Compound & Space group & Case & Method & Surface energy γ [J m-2] \\
\hline
Nb5Mo & C2/m & (311) surface & r²SCAN & 2.35 \\
Ta₂Be₁₇ (01-11) & R-3m, #166 & - & r²SCAN & 2.74 \\
Pd₅Ag₂Sb (114) & I4/mmm, #139 & - & r²SCAN & 1.14 \\
Sm₄Cu₅P₇ (114) & I-42m, #121 & - & r²SCAN & 0.94 \\
BaMg₁₁Al (001) & C2/m, #12 & - & r²SCAN & 0.75 \\
Hf₃AlC (011) & Cmcm, #63 & - & r²SCAN & 2.10 \\
wolframite-type NiMoO4 & P2/c & (111) surface & r²SCAN & 0.76 \\
TmFe₂B₂ (103) & I4/mmm, #139 & - & r²SCAN & 2.22 \\